Computed values

We ran RPBE+D4 on S substituting for Sc at the coincidence interface of Al3Sc(111) with two sheets of graphene (0.87 nm² per solute atom, 3:16 coincidence of surface unit cells, 30° in-plane rotation, strain in graphene of 1.8% and 1.8%) (remark: the same calculation in r2SCAN missed its lab check; an idealized interface, with no sites tried inside the graphene) and found that its ΔW$_{sep}$ per solute atom (Rice-Wang), solute on the Al$_{3}$Sc fracture surface, negative for embrittlement is -0.04 eV.